At the r2SCAN meta-GGA level, TaCr₂B₄P (P6̄m2) shows a mass density of 7.78 g/cc, an atomisation energy per atom of 5.91 eV per atom and a DOS at the Fermi level of 0.26 per eV per atom. According to DFT (PBE), cesium chloride (CsCl) (P6₃/mmc) has a formation energy of -1.97 eV per atom. Measurements on CsCl (Pm-3m) find a formation enthalpy of -103.5 kcal/mol (298.15 K). At the r2SCAN+rVV10 level, Ac₂BiSb (R3̄m) shows a cell volume per atom of 39.6 Å³ per atom. According to r2SCAN meta-GGA, CsKYTaO5 (P4/nmm) has a cell volume per atom of 16.8 Å³ per atom.